{"formula": "Ir", "sg": "Fm-3m", "case": "step along [1-10] on the (110) surface, unreconstructed, one layer high", "xc": "DFT (PBEsol)", "remark": "the same calculation in r2SCAN+rVV10 missed its lab check; not converged with the slab's thickness or the k-mesh; the unreconstructed terrace may be unstable against steps", "step formation energy per length (extrapolated to an isolated step from terraces 5.8 to 13.4 Å wide) [meV/Å]": -45.8}
{"formula": "W", "sg": "#229", "case": "[0-11]-oriented step edge, as found on vicinal surfaces inclined toward (100), on the (211) face, 1 ML high, unreconstructed", "xc": "RPBE on rescaled PBEsol geometries", "remark": "the same calculation in r2SCAN+rVV10 missed its lab check; depends on the convention for the terraces' area, here their perpendicular projection", "step formation energy per length (extrapolated to an isolated step from terraces 4.6 to 15.5 Å wide) [meV/Å]": 138.3}
{"formula": "Co", "sg": "#194", "case": "close-packed ledges of alternating A and B character on the (0001) surface plane, 1 ML high, unreconstructed", "xc": "LDA on rescaled PBEsol geometries", "remark": "the same calculation in r2SCAN+rVV10 missed its lab check", "step formation energy per length (extrapolated to an isolated step from terraces 4.3 to 10.6 Å wide) [meV/Å]": 207.1}